Simulation summary

Compound, Symmetry, Case, Method, Remark, Result
tetragonal Rb2ReFCl5, I4mm, "neutral Rb vacancy defect, supercell of 36 atoms", r2SCAN, -, average displacement of first-nearest-neighbor atoms away from the defect site 0.081 Å; maximum atomic displacement in the host lattice 0.262 Å
trigonal ScNi2B, P3_212, "Pt substitutional on Ni, 1 in every 18 substituted", HSE06, doubtful: it includes the strain energy of another functional's geometry, substitution energy E_sub -1.07 eV
orthorhombic Al5P2Sb3, Imm2, "(100) surface plane, 8.3 Å thick layer", r2SCAN, -, calculated minimum direct band gap 1.360 eV
triclinic MgMnBr6, P-1, -, r2SCAN, -, harmonic average of the effective mass of holes over crystal directions 0.763 m₀; maximum local spin moment 3.336 Bohr magnetons
cubic Ca6Mg2O, Fm-3m, -, PBEsol, -, density of states within about 0.4 eV of the Fermi energy 0.844 states/eV per atom
trigonal Zn4SSe3, P3m1, "(11-20) surface plane, 3.9 Å thick layer", r2SCAN, -, E_vac − E_VBM 6.33 eV
trigonal Au3Ag7Sn, P3m1, "neutral Sn self-interstitial, pure-element reservoirs, 33-atom supercell", optB88-vdW, doubtful: it includes the strain energy of another functional's geometry, formation enthalpy -0.52 eV
tetragonal Sr2ZnO2I2, I4/mmm, "isolated sheet, 1L", r2SCAN+D3(BJ), -, E_form -2.26 eV per atom
rhombohedral PtAl4Si, R-3m, "(10-10) surface plane, 7.3 Å thick layer", N12, doubtful: it includes the strain energy of another functional's geometry, surface energy σ 1.42 J/m^2
VMoF6, P4/mmm, -, MS1, -, density of states within about 0.4 eV of the Fermi energy 0.429 states/eV per atom; spin polarization ratio near the Fermi energy 100 %; maximum local spin moment 2.361 Bohr magnetons
rhombohedral ZrTi6Ge4, R-3m, "(0001) surface plane, 21.1 Å thick layer", r2SCAN+SOC, -, E_vac − EF 4.66 eV
fcc RuH, -, "(110) surface plane, 5.6 Å thick layer", r2SCAN+SOC, -, calculated energy band gap 0.00 eV